Within r2SCAN with HSE06 band edges, Ag$_{2}$CaO$_{4}$ (I4$_{1}$/a, tetragonal) (remark: only lower bounds) is found to have a p type limit above valence band of 0.40 eV and a n type limit below conduction band of -1.24 eV.
Within r2SCAN+rVV10, the (010) surface plane of C$_{16}$H$_{12}$MnN$_{2}$O$_{4}$ (P$\bar{1}$, triclinic) (half a plane of H termination above half a plane of H and C, from the bulk band edges) is found to have an ionization energy of 4.00 eV.